Calculated properties

* Pt3Pd2In [Fddd], at 2.5 GPa: PBEsol N(E) within ~0.4 eV of EF 0.820 states/eV per atom
* FeGa [Pm-3m]: WC N(E) within ~0.4 eV of EF 1.089 states/eV per atom, spin polarisation of the electronic states near the Fermi level -63.25 %, largest single-site spin moment (m_max) 0.771 Bohr magnetons